Computed values

Mg2PbO4 (space group Pmma), start: r²SCAN, carriers: holes
functional: G0W0 from r²SCAN, with spin-orbit coupling where it matters, averaged at 300 K
avg. mh* at the G0W0 level: 4.30 m_0